Calculated properties

MnHfTaO6 (Pc) / DFT (PBE) / magnetic moment 0.00 μB per atom
RbLaTc2O6 (Fm-3m) / r2SCAN meta-GGA / magnetic moment 0.00 μB per atom
Be3H4Cl2 (P1) / HSE06 hybrid DFT / E_form -0.54 eV/atom
strontium manganese trioxide (C222_1) / r²SCAN+U / density ρ 5.42 g/cm3 / formation energy with respect to competing phases -42 meV atom⁻¹
Tl2GeTe5 (P4/mbm) / r²SCAN+rVV10 / density ρ 7.19 g/cm3 / formation energy with respect to competing phases -3 meV atom⁻¹ / cohesion energy 2.85 eV/atom [lab value: density 7.34 g/cm³ (tetragonal, X-ray density)]
Rb2NaAg2O4 (Cmcm) / r2SCAN meta-GGA / E_form -0.89 eV/atom
BaPbF4 (P4/mmm) / HSE06 hybrid DFT / theoretical band gap 5.31 eV
Ag2SrSnSe4 (I-42m) / HSE06 hybrid DFT / magnetic moment 0.00 μB per atom